Computed values

With DFT-LDA, we obtain for Au4Mg2SeS7 [P1] (remark: doubtful: it includes the strain energy of another functional's geometry) an energy of mixing from MgAu2Se4 and MgAu2S4 in the I41/a structure of 2.938 meV/atom.